1. PbSiGe2 (P-4m2): optB88-vdW (remark: without LO-TO splitting) highest zone-center phonon 339 cm-1
2. Cd2HgZn3Te6 (P3m1): MACE-MPA-0+D3(BJ) (machine-learned potential) lowest optical phonon at the zone centre (negative if imaginary) 17.42 cm⁻¹